compound; space group; system; functional; remark; formation enthalpy [eV]
monoclinic VKS₂O₈; C2/m; neutral vanadium self-interstitial, 36-atom cell, from the pure elements; r²SCAN; -; 0.47
monoclinic La₃Y₂ScTe₆ (lanthanum yttrium scandium telluride); C2/m; neutral V_Te (next to 3 La, 1 Sc and 2 Y), 36-atom cell, from the pure elements; PET-OMAD-S (machine-learned potential); -; 3.12
trigonal FrCu₃S₂ (francium copper sulfide); P3̄m1; neutral V_Fr, 36-atom cell, from the pure elements; r²SCAN+D3(BJ)-ATM; -; 3.51
tetragonal intermetallic ZrPd₁₂Bi₃; P4/mmm; neutral Krᵢ, 32-atom cell, from the pure elements; PBEsol; -; 6.21
monoclinic Ta₂NbWSi₈ (tantalum niobium tungsten silicide); P2/m; neutral Nb_Ta (site 1 of 2), 24-atom cell, from the pure elements; PBEsol; -; -0.17
CdHgSTe; R3m; neutral Cd-on-Hg antisite (next to 3 S and 1 Te), 32-atom cell, from the pure elements; LDA; doubtful: it includes the strain energy of another functional's geometry; -0.66
Cu4TiTe4; I-42m; neutral Cu-on-Ti antisite, 36-atom cell, from the pure elements; HSE06; doubtful: it includes the strain energy of another functional's geometry; 3.53
Ga8P2As3Sb3; Pm; neutral Ga-on-P antisite (site 1 of 2), 32-atom cell, from the pure elements; HSE06; doubtful: it includes the strain energy of another functional's geometry; 2.04
tetragonal intermetallic MgLa₂Al; P4/mmm; neutral La_Al, 32-atom cell, from the pure elements; HSE06; doubtful: it includes the strain energy of another functional's geometry; 1.25
monoclinic Ga₃AlAs₄ (gallium aluminum arsenide); P2₁; neutral Gaᵢ, 64-atom cell, from the pure elements; HSE06; doubtful: it includes the strain energy of another functional's geometry; 2.61
Mg4Ag3Sn; R-3m; neutral Mg-on-Sn antisite, 32-atom cell, from the pure elements; PBEsol; -; 0.35
WMoRuNi; Pmmm; neutral W-on-Ni antisite, 32-atom cell, from the pure elements; r²SCAN; -; 1.75
ScIn2AlO6; R3; neutral Al-on-In antisite (site 2 of 2), 40-atom cell, from the pure elements; PBEsol; -; -3.05
tetragonal Y₅Bi₄Te (yttrium bismuth telluride); I4/m; neutral V_Bi, 30-atom cell, from the pure elements; PBEsol; -; 3.05
In4GaAl3N8; Cm; neutral In vacancy (site 4 of 4), 32-atom cell, from the pure elements; r²SCAN+D4; -; 5.94
trigonal intermetallic La₂Cu₃Ga₆; P31m; neutral V_Ga (3-fold site), 33-atom cell, from the pure elements; PBEsol; -; 2.02
orthorhombic NbMoSn₂S₈ (niobium molybdenum tin sulfide); Pmm2; neutral Mo_Sn (site 1 of 2), 24-atom cell, from the pure elements; LAK; doubtful: it includes the strain energy of another functional's geometry; -2.06
tetragonal intermetallic Nb₄Ru₅Zn; P4/mmm; neutral V_Nb (14-fold site), 40-atom cell, from the pure elements; r²SCAN+D3(BJ)-ATM; doubtful; 2.26
BaTl2Cr2O8; R-3m; neutral O vacancy (2-fold site), 26-atom cell, from the pure elements; PBEsol; -; 4.20
orthorhombic HfSnO₄ (hafnium tin oxide); Pmmm; neutral V_Sn (site 2 of 2), 24-atom cell, from the pure elements; MACE-MPA-0+D3(BJ) (machine-learned potential); -; 12.42
Pt3Ni5GeSi3; Pm; neutral Ge-on-Si antisite (next to 6 Ni and 3 Pt), 24-atom cell, from the pure elements; HSE06; doubtful: it includes the strain energy of another functional's geometry; 0.72
TaSe₂ (tantalum selenide); -; neutral Ta_Se in a sheet, 36-atom cell, Se-rich; PBEsol; -; 6.01
hexagonal intermetallic Zr₆FeSn₂; P6̄2m; neutral Snᵢ, 27-atom cell, from the pure elements; r²SCAN; -; 1.97
monoclinic FeNiSb₆ (iron nickel antimonide); C2/m; neutral V_Sb (site 3 of 4), 32-atom cell, from the pure elements; HSE06; doubtful: it includes the strain energy of another functional's geometry; 2.98